First-principles data

HSE06 predicts that vanadium substituting for Ga in ordered Ga0.125Al0.875N (Cm, No. 8) (atomically ordered alloy) has a nearest-neighbor V-N distance (charge state -1) of 2.04 Å and a vanadium displacement from the lattice site in the -1 charge state of 0.07 Å. ωB97M-V//ωB97X-D3(BJ) predicts that the gas-phase dissociative ionization e⁻ + Al(NMe2)3 → Al(NMe2)2 + NMe2⁺ (rearranged) + 2 e⁻ (remark: not checked against measurements) has a thermochemical threshold at 0 K of 9.83 eV. PW6B95-D3(BJ)//ωB97X-D3(BJ) predicts that the gas-phase protolysis Sc(MeCp)3 + HCOOH → Sc(HCOO)(MeCp)2 + MeCpH (MeCpH: 1-methylcyclopentadiene) (remark: the same calculation in ωB97M-V missed its lab check on transition metals' reaction enthalpies) has a heat of reaction ΔH at 298 K of -121.1 kJ mol⁻¹. r²SCAN predicts that a Ga vacancy with added 3 H near the interface of amorphous Al2O3 on amorphous InGaZnO4 (2.2 Å into the amorphous InGaZnO4 from interface 1) (remark: one site in one model; includes a wider rearrangement of the stack; the passivant doesn't stay bonded at the defect; the defect moves or rebonds away from this site; its depth differs with its charge; not checked against measurements) has a binding energy of 3 H relative to free atoms (positive = bound), in charge state 0 before and after of 13.54 eV. transition-state theory on RPBE with r2SCAN+rVV10's prefactor predicts that Al/Al(111), single adatom at a B-type step with alternating Al and Zn edge atoms (remark: the same calculation in r2SCAN+rVV10 missed its lab check on barriers; the adatom is metastable, as it's lower once it enters or rearranges the surface; the added element's arrangement is assumed; only a scale, as the barrier is under 3 kT) has an on-terrace surface-diffusion hopping rate per path at 25 °C of 2.4e+12 s⁻¹, an on-terrace surface-diffusion hopping rate per path at 100 °C of 2.6e+12 s⁻¹, an on-terrace surface-diffusion hopping rate per path at 250 °C of 2.8e+12 s⁻¹ and an on-terrace surface-diffusion hopping rate per path at 400 °C of 2.9e+12 s⁻¹. HSE06 gives O on P's site next to a vacancy of In in zinc-blende InP (F-43m) (charge -1, spin 1/2, about Cs symmetry, nucleus: P with 3 In at 2.55 Å, with the most spin) a net spin within the atom's Voronoi cell of 0.754 electrons, a s-orbital spin population in the atom's PAW sphere of 0.021 electrons, a net p-electron spin within the atom's projector augmented-wave sphere of 0.372 electrons and a d contribution to the site's PAW-sphere spin magnetisation of -0.001 electrons. DD-r2SCAN predicts that Cu on Zn's site next to a vacancy of O in wurtzite ZnO (P63mc) (net spin 1 μB at charge +2 and 0 μB at charge +1) (remark: such values missed their lab check) has a reorganization energy in charge state +2, from the optimized geometry of charge state +1 of 0.91 eV, a mean number of phonons emitted (Huang–Rhys factor) on relaxing in charge state +2 from the charge +1 geometry of 25, an effective vibrational quantum ħΩ at charge +2 along the generalized coordinate Q between charge states +2 and +1 of 32 meV, a reorganization energy in charge state +1, from the optimized geometry of charge state +2 of 0.84 eV, a mean number of phonons emitted (Huang–Rhys factor) on relaxing in charge state +1 from the charge +2 geometry of 24 and an effective vibrational quantum ħΩ at charge +1 along the generalized coordinate Q between charge states +2 and +1 of 30 meV. HSE06 predicts that a Si dangling bond (backed by two Si and one Ge, a centre of the Pb family) with added F near the interface of SiO2 on Si0.5Ge0.5(001) coherently strained to Si (z = 0.9 Å into Si0.5Ge0.5, with z = 0 at interface 1) (remark: one site in one model) has a total spin moment in charge state 0 of 0.00 μB, a distance from the F atom to its nearest bonded neighbor, Si, in the 0 charge state of 1.612 Å and an IAO charge of the F atom, charge state 0 of -0.54 e. r²SCAN gives an O atom (bonded to 2 In, 1 Ga and 1 Zn; 3.91 Å from the defect) at an O vacancy (charge +2; the missing O was bonded to 1 In and 2 Ga; nearest metals Ga at 1.9 Å, In at 2.0 Å, Ga at 2.2 Å, In at 2.9 Å and Ga at 3.6 Å) in amorphous indium gallium zinc oxide with an atomic ratio of In:Ga:Zn = 2:3:1 (remark: such values missed their lab check; a learned potential made the glass; includes a lasting rearrangement of the glass) a ¹⁷O NMR quadrupolar coupling parameter C_Q of 3.10 MHz and an asymmetry ηQ of the quadrupole coupling tensor of 0.22. r²SCAN predicts that Ta substituting for Al in rhombohedral AlLaO3 (R-3c, No. 167) has a Q_Bader(Ta), q = +2 of 2.98 e. r2SCAN+rVV10//rev-vdW-DF2 predicts that cyclo[CH(SiCl3)CHCHCHCH] adsorbed on the mixed Si/Ti termination of C54-TiSi2(131), axes labelled a < b < c (remark: the same calculation in rev-vdW-DF2 missed its lab check; some starts fell apart, so it may be short-lived) has a ΔE_ads (negative for stable adsorption) of -1.91 eV and an energy of formation from HCl(g), SiH4(g), CH4(g) and H2(g) of 2.17 eV. r2SCAN+rVV10//rev-vdW-DF2 gives the reaction Rh(acac)(cod)* + H* → Rh(cod)* + Hacac* on Rh(211) (Hacac: acetylacetone (enol), acac: acetylacetonate, cod: 1,5-cyclooctadiene) (remark: this method puts whole depositions too far uphill; the slab's lower magnetic state isn't used) an energy of reaction with all species adsorbed separately of -0.36 eV.